Calculations on a neutral Y monovacancy in Sc₄Y₂Ge₃O₂ [I4/mmm] (33-atom supercell) with r²SCAN yield a max. displacement of host atoms of 0.138 Å.
With r²SCAN, we obtain for neutral H in an interstitial position in Cd₇S₆Se [R3m] (42-atom supercell) a max. displacement of host atoms of 0.744 Å.
With r²SCAN, we obtain for a neutral Y interstitial in YAl6 [P4/nbm] (28-atom cell) a max. displacement of host atoms of 2.093 Å.
Calculations on a neutral Zn interstitial in ZnSrO₂ [P3₁21] (36-atom supercell) with r²SCAN yield a max. displacement of host atoms of 0.775 Å.
With r2SCAN+D3(BJ), we obtain for a neutral vanadium interstitial in VNbI₆ [P3̄1m] (24-atom supercell) a max. displacement of host atoms of 0.126 Å.
With r²SCAN, we obtain for a neutral Se interstitial in Ti₃ZrC₂Se₂ [P3m1] (32-atom supercell) a max. displacement of host atoms of 1.279 Å.
With r²SCAN, we obtain for a neutral Al interstitial in Ga2Al3BAs6 [Cm] (72-atom cell) a max. displacement of host atoms of 1.064 Å.
With r²SCAN, we obtain for a neutral C interstitial in Hf₄GeC₂S [P6̄m2] (32-atom supercell) a max. displacement of host atoms of 0.057 Å.
With r²SCAN, we obtain for a neutral O interstitial in TaScBa₂O₆ [Amm2] (30-atom supercell) a max. displacement of host atoms of 0.695 Å.
Calculations on a neutral B interstitial in Hf5TiN6 [R32] (48-atom cell) with r²SCAN yield a max. displacement of host atoms of 0.586 Å.
Calculations on a neutral Os interstitial in OsLa₆I₁₀ [P1̄] (34-atom supercell) with HSE06 yield a max. displacement of host atoms of 0.725 Å.
With r²SCAN, we obtain for a neutral Hf interstitial in ZrHfBa₂O₆ [Fm3̄m] (40-atom supercell) a max. displacement of host atoms of 0.524 Å.
Calculations on neutral antisite Al on the Au sublattice (site 2 of 3) in AlAu₃Ba₄ [Pmm2] (32-atom supercell) with r²SCAN yield a max. displacement of host atoms of 0.241 Å.
Calculations on neutral Cu in an interstitial position in Al₂GaIn₃P₆ [Cm] (36-atom supercell) with r²SCAN yield a max. displacement of host atoms of 0.075 Å.
Calculations on a neutral Cl interstitial in BaZnCl4 [Pbcn] (24-atom cell) with r²SCAN yield a max. displacement of host atoms of 2.075 Å.
With r²SCAN, we obtain for a neutral P interstitial in TaCsP₂O₈ [C2/m] (48-atom supercell) a max. displacement of host atoms of 1.742 Å.
With PBEsol, we obtain for a neutral H interstitial in AgHg2InSe4 [I-42m] (32-atom cell) a max. displacement of host atoms of 0.831 Å.
Calculations on a neutral Na interstitial in PuNa₃O₄ [Fmmm] (32-atom supercell) with PBEsol yield a max. displacement of host atoms of 0.673 Å.
Calculations on a neutral Po interstitial in IrRbPoO₆ [P312] (27-atom supercell) with r²SCAN yield a max. displacement of host atoms of 0.395 Å.
With PBEsol, we obtain for a neutral O interstitial in KMgH₉C₂O₁₀ [P1̄] (46-atom supercell) a max. displacement of host atoms of 0.502 Å.
Calculations on a neutral Pd interstitial in Pd₉Ca₂Sb₄ [P3̄m1] (45-atom supercell) with r²SCAN yield a max. displacement of host atoms of 0.286 Å.
With r²SCAN, we obtain for a neutral Cu interstitial in ZnCu₄Sr₂Si₃ [P4̄m2] (30-atom supercell) a max. displacement of host atoms of 2.280 Å.
Calculations on a neutral Te interstitial in Cs2TeI6 [Fm-3m] (36-atom cell) with r²SCAN yield a max. displacement of host atoms of 1.677 Å.
With r²SCAN, we obtain for a neutral Sc monovacancy (14-fold site) in PdSc₃O [Cmcm] (30-atom supercell) a max. displacement of host atoms of 0.191 Å.
With PBEsol, we obtain for neutral H in an interstitial position in AlFe₃Y₂ [P6₃/mmc] (36-atom supercell) a max. displacement of host atoms of 0.163 Å.
Calculations on a neutral N interstitial in VTaN [P3m1] (27-atom supercell) with r²SCAN yield a max. displacement of host atoms of 0.217 Å.
With r²SCAN, we obtain for a neutral O interstitial in YAgPd6O8 [Pm-3] (32-atom cell) a max. displacement of host atoms of 0.354 Å.
Calculations on a neutral N interstitial in ZnCa₂SrN [P4/mmm] (30-atom supercell) with r²SCAN yield a max. displacement of host atoms of 0.274 Å.
With r²SCAN, we obtain for a neutral N interstitial in Mg₂SrN₂ [P4mm] (30-atom supercell) a max. displacement of host atoms of 0.753 Å.
Calculations on neutral O in an interstitial position in Al₃Ga₇ [P1̄] (30-atom supercell) with r²SCAN yield a max. displacement of host atoms of 0.261 Å.
With PBEsol, we obtain for a neutral Si vacancy in RuCo3Si4 [P4/mmm] (32-atom cell) a max. displacement of host atoms of 0.156 Å.
With r²SCAN, we obtain for a neutral Sr vacancy (7-fold site) in Sr8In2P [P-1] (33-atom cell) a max. displacement of host atoms of 0.279 Å.